Calculated properties

Formula	Space group	Case	Functional	Result
V3K3O8	No. 164	-	r2SCAN+U+rVV10	density 3.32 g/cm³; energy above competing phases -23 meV/atom
Ba4Ge2Te5Se3	No. 1	-	r2SCAN+rVV10	volume 34.8 Å³ per atom
beta-cadmium diphosphide	No. 96	Ne interstitial (Ne_i)	r²SCAN	binding energy of one added Ne atom -0.73 eV; volume that one added Ne atom takes up 7.0 Å³; change of the cell's net moment with one Ne atom added 0.00 μB
Cr5W11	No. 6	-	r²SCAN	formation energy 0.15 eV per atom